Q: What does MACE-MPA-0 (machine-learned potential) give for a TaHf₂C₂N(112̄0) slab (No. 156) (9.6 Å thick film)?
A: The surface energy per unit area is 2.79 J/m^2.

Q: What does MEAM (force field) give for a NiCo₄(100) slab (No. 12) (10.6 Å thick film)?
A: The surface energy per unit area is 2.00 J/m^2.

Task: estimate the PBEsol result for an Al₅Ni(112̄0) slab (No. 164) (4.2 Å thick film).
Answer: surface energy per unit area 1.35 J/m^2

Task: estimate the r2SCAN result for a WTa₂C₃(001) slab (No. 139) (19.8 Å thick film).
Answer: surface energy per unit area 1.32 J/m^2

Q: What does LDA give for the (010) surface of TiV2C2 (Immm) (6.0 Å film) (remark: doubtful: it includes the strain energy of another functional's geometry)?
A: The surface energy per unit area is 2.71 J/m^2.

Task: estimate the EAM (force field) result for a Ni₅Ta₂(010) slab (No. 72) (10.9 Å thick film).
Answer: surface energy per unit area 2.11 J/m^2

Q: What does HSEsol give for an AgLa₃O₆(110) slab (No. 10) (6.4 Å thick film) (remark: doubtful: it includes the strain energy of another functional's geometry)?
A: The surface energy per unit area is 0.74 J/m^2.

Task: estimate the HSE06 result for the (10-10) surface of La3Rh2PtSn3 (P-62m) (12.9 Å film) (remark: doubtful: it includes the strain energy of another functional's geometry).
Answer: surface energy per unit area 1.09 J/m^2

Q: What does HSE06 give for the (010) surface of YSc5P6 (C2/m) (11.3 Å film) (remark: doubtful: it includes the strain energy of another functional's geometry)?
A: The surface energy per unit area is 1.68 J/m^2.

Task: estimate the r2SCAN result for the (110) surface of HfTa3WC5 (I4mm) (8.9 Å film).
Answer: surface energy per unit area 1.50 J/m^2

Task: estimate the r2SCAN result for a Ga₂ZnMgBa(100) slab (No. 119) (9.1 Å thick film).
Answer: surface energy per unit area 0.85 J/m^2

Q: What does LDA give for a RhW(100) slab (No. 51) (6.6 Å thick film) (remark: doubtful: it includes the strain energy of another functional's geometry)?
A: The surface energy per unit area is 3.08 J/m^2.

Q: What does HSE06 give for an In₃Ni₂(112̄0) slab (No. 164) (4.4 Å thick film) (remark: doubtful: it includes the strain energy of another functional's geometry)?
A: The surface energy per unit area is 1.05 J/m^2.

Task: estimate the r2SCAN+SOC result for the (001) surface of Sc2SiSe (Cmcm) (7.4 Å film) (remark: doubtful: it includes the strain energy of another functional's geometry).
Answer: surface energy per unit area 1.27 J/m^2

Q: What does r2SCAN give for an Al₄Pd₅Mg(110) slab (No. 123) (4.3 Å thick film)?
A: The surface energy per unit area is 1.37 J/m^2.

Q: What does r2SCAN+rVV10 give for a PdPb₂Cl₆(001) slab (No. 14) (4.0 Å thick film) (remark: doubtful: it includes the strain energy of another functional's geometry)?
A: The surface energy per unit area is 0.24 J/m^2.

Task: estimate the r2SCAN result for the (110) surface of HfTi2Zn3 (P4/mmm) (8.9 Å film).
Answer: surface energy per unit area 2.01 J/m^2

Task: estimate the r2SCAN result for the (100) surface of Rh4InSn6 (I-42m) (10.3 Å film).
Answer: surface energy per unit area 1.29 J/m^2

Q: What does PBEsol give for the (110) surface of VSnS4 (Imma) (9.8 Å film)?
A: The surface energy per unit area is 0.23 J/m^2.

Q: What does PBEsol give for an Al₅P₂Sb₃(112̄0) slab (No. 160) (8.3 Å thick film)?
A: The surface energy per unit area is 0.60 J/m^2.

Q: What does LDA give for the (001) surface of AgCuAu2Sn2 (Immm) (20.3 Å film) (remark: doubtful: it includes the strain energy of another functional's geometry)?
A: The surface energy per unit area is 0.97 J/m^2.

Task: estimate the r2SCAN result for a PbBa₂(001) slab (No. 62) (5.3 Å thick film).
Answer: surface energy per unit area 0.50 J/m^2

Q: What does PBEsol give for a Ca₂H₃Br(101̄0) slab (No. 164) (10.0 Å thick film)?
A: The surface energy per unit area is 0.97 J/m^2.

Q: What does PBEsol give for the (100) surface of Fe3Pt4Ni2 (C2/m) (11.8 Å film)?
A: The surface energy per unit area is 2.41 J/m^2.

Q: What does r2SCAN give for the (10-10) surface of Ta2Ni3Al (P63/mmc) (4.2 Å film)?
A: The surface energy per unit area is 2.76 J/m^2.

Task: estimate the LDA result for a Pt₂TiScCa(100) slab (No. 119) (13.1 Å thick film) (remark: doubtful: it includes the strain energy of another functional's geometry).
Answer: surface energy per unit area 1.46 J/m^2

Q: What does r2SCAN give for the (101) surface of TlAlPo2 (I4/mcm) (10.7 Å film)?
A: The surface energy per unit area is 0.33 J/m^2.

Task: estimate the PET-OMat-S (machine-learned potential) result for the (100) surface of Ti2MoAl3 (Cmmm) (6.1 Å film).
Answer: surface energy per unit area 1.65 J/m^2

Task: estimate the HSE06 result for a GaIn₂AgSc₄(101̄0) slab (No. 166) (7.0 Å thick film) (remark: doubtful: it includes the strain energy of another functional's geometry).
Answer: surface energy per unit area 1.24 J/m^2

Task: estimate the PBEsol result for a NiTeO₄(110) slab (No. 74) (8.5 Å thick film) (remark: not the ground state; doubtful: the cell isn't fully relaxed).
Answer: surface energy per unit area 0.31 J/m^2

Task: estimate the SevenNet-0 (machine-learned potential) result for a BaSF(100) slab (No. 12) (8.8 Å thick film).
Answer: surface energy per unit area 0.46 J/m^2

Task: estimate the HSE06 result for the (11-20) surface of Cd4ZnSSe4 (R3m) (8.4 Å film).
Answer: surface energy per unit area 0.30 J/m^2